Calculated properties

- interstitial S beneath the Al-terminated (110) surface of γ-TiAl, indices of the four-atom cell, 1.5 S atoms/nm², most stable site up to 2.15 Å deep: rev-vdW-DF2 (remark: metastable, as a structure with a displaced host atom lies lower) maximum relaxation distance of any host atom 0.58 Å, host-lattice strain energy 1.86 eV
- atomic fluorine adsorbed on the Al–Co-terminated (110) surface of CoAl, 4.4 F/nm² adlayer (3 per cell), weakest-bound atom in its most stable position, in the presence of the other adatoms: rev-vdW-DF2 maximum displacement of a substrate atom due to all F atoms in the supercell 0.17 Å, host-lattice strain energy per cell due to all F atoms 0.40 eV
- subsurface interstitial N under the Al/Ru-terminated RuAl(110) surface, the most weakly bound atom of an adsorbed layer of 5.3 N atoms/nm² (4 per cell), with the others left on the surface, most stable site 2.15 to 4.3 Å deep: rev-vdW-DF2 maximum displacement of a substrate atom due to all N atoms in the supercell 0.34 Å, host-lattice strain energy per cell due to all N atoms 1.61 eV
- C at the transition state for diffusion into the ferromagnetic Ni(111) surface, C at 2.1 at./nm², between its strongest binding sites 0 to 2.15 Å and 2.15 to 4.3 Å under the surface: rev-vdW-DF2 maximum relaxation distance of any host atom 0.27 Å, host-lattice strain energy 1.21 eV
- subsurface interstitial O under the Ru(10-10) surface, the most weakly bound atom of an adsorbed layer of 14.4 O atoms/nm² (10 per cell), with the others left on the surface, most stable site up to 2.15 Å deep: rev-vdW-DF2 maximum displacement of a substrate atom due to all O atoms in the supercell 0.54 Å, host-lattice strain energy per cell due to all O atoms 3.05 eV
- subsurface interstitial N under the Si-terminated MnP-type RhSi(011) surface, axes b < a < c, the most weakly bound atom of an adsorbed layer of 5.1 N atoms/nm² (4 per cell), with the others left on the surface, most stable site 2.15 to 4.3 Å deep: rev-vdW-DF2 maximum displacement of a substrate atom due to all N atoms in the supercell 1.42 Å, host-lattice strain energy per cell due to all N atoms 5.28 eV
- interstitial H in the Cu(100) subsurface, 10.2 H/nm² adlayer (6 per cell), weakest-bound atom placed in its most stable position at most 2.15 Å beneath the surface, all others adsorbed: rev-vdW-DF2 (remark: a host atom moved far off its site; metastable, as a structure with another adatom moved lies lower) maximum displacement of a substrate atom due to all H atoms in the supercell 1.23 Å, host-lattice strain energy per cell due to all H atoms 0.79 eV
- the transition state for diffusion of C into the Ti(0001) surface, 1.9 C atoms/nm², between its most stable site up to 2.15 Å deep and that 2.15 to 4.3 Å deep: rev-vdW-DF2 (remark: magnetic, but relaxed without spin; a whole plane shifted sideways, so it may depend on the slab's size) maximum relaxation distance of any host atom 0.65 Å, host-lattice strain energy 1.60 eV